PET-OMAD-S+D3(BJ) (machine-learned potential) gives B1 SrS a longitudinal speed of sound in a polycrystal of 5.154 km/s, a transverse speed of sound in a polycrystal of 2.984 km/s and an elastic Debye temperature of 334.6 K.